Simulation summary

Crystal, Space group, Case, Method, V/N [Å³/atom]
YSrCsAs₂, "Cmc2₁, no. 36", NSP calculation, r2SCAN meta-GGA, 34